Calculated properties

reaction Cu(cyclo[CCH2CH2CHCHCH2CH2CH])(hfac)* → Cu(hfac)* + cyclo[CCH2CH2CHCHCH2CH2CH]* on Al/Cu-terminated θ-CuAl2(101), hfac: hexafluoroacetylacetonate | RPBE//rev-vdW-DF2 (remark: this method puts whole depositions too far uphill) | reaction energy (each species adsorbed separately): -1.01 eV
gaseous SiH(OEt)3, name: triethoxysilane | G0W0@ωB97X-D3(BJ)//ωB97X-D3(BJ) | binding energy of occupied level 13 (counted from the highest, with levels of like energy grouped): 16.2 eV | binding energy of occupied level 14 (counted from the highest, with levels of like energy grouped): 16.8 eV | binding energy of occupied level 15 (counted from the highest, with levels of like energy grouped): 18.1 eV
oxygen vacancy (V_O) in amorphous indium antimony oxide with In:Sb = 5:1, mean over sites, E_F = E_CBM, vs. ½O2 | DD-PBE0 (remark: a learned potential made the glass; not checked against measurements) | formation energy (charge +2): 2.90 eV
CuAu-I ordered As2GaIn (P-4m2, tetragonal), Be(Ga)-V(As) complex, alternating In and Ga (001) layers (actual alloy largely disordered), q = 0, point group Cs | HSE06 at r2SCAN's lattice | mean distance from Be to 3 As neighbours (for the defect's Be, 64-site cell, one k-point): 2.235 Å
Ir diffusion along the Σ5 (210)[001] symmetric tilt grain boundary in fcc Rh | RPBE (remark: the same calculation in r2SCAN missed its lab check) | energy of the substitutional Ir above the most stable state of Ir there: 0.00 eV | energy of the pair of substitutional Ir and a vacancy on Rh sites above the most stable state of Ir there: 1.05 eV | energy of the Ir interstitial or interstitialcy above the most stable state of Ir there: 1.08 eV
β-Si3N4(0001) slab capped with 6.0 NH2/nm² and 6.0 NH/nm², etch step (*N)TiF3 + HCl(g) → *NH + TiClF3(g) (HCl breaking the last Ti-N back bond; once the site has reacted with 2 HF; Ti in place of the reacting Si atom; the site also has a dative bond to *NH; the site also has a dative bond to *NH2), computational cell spanning 1.50 nm² in the surface plane | HSE06-D3(BJ)//r2SCAN+rVV10 (remark: the reference surface relaxed to a lower form) | calculated gap of the thin slab with its surface states (before the step): 3.70 eV | highest occupied level of the slab (before the step, relative to vacuum): -5.42 eV | lowest unoccupied level of the slab (before the step, relative to vacuum): -1.73 eV | calculated gap of the thin slab with its surface states (at the transition state): 2.29 eV | calculated gap of the thin slab with its surface states (after the step, with any gaseous product gone): 4.14 eV | highest occupied level of the slab (after the step, with any gaseous product gone, relative to vacuum): -4.87 eV
N-covered Ru(10-10) at a coverage of 2.2 N atoms/nm², starting from the clean surface, removal of one surface atom as Ru(g), simulation cell with a 0.92 nm² cross-section parallel to the surface | rev-vdW-DF2//r2SCAN+rVV10 (remark: not checked against measurements; an upper bound; r2SCAN+rVV10's magnetism here may be an artefact) | removal energy (at the easiest site found, with any ligands taken from the surface): 8.37 eV
bare Ta(110) surface, ordered monolayer of the phosphonic acid C6H2F5O3P (R-PO(OH)2 → RPO3H* + ½ H2, R = pentafluorophenyl) | r2SCAN+rVV10 on rev-vdW-DF2 geometries (remark: not checked against measurements; a small difference, which magnifies errors) | reaction energy per added molecule (on going from 3.26 to 3.72 per nm², negative if favourable): -0.5 eV | reaction energy per added molecule (on going from 3.72 to 4.35 per nm², negative if favourable): -3.9 eV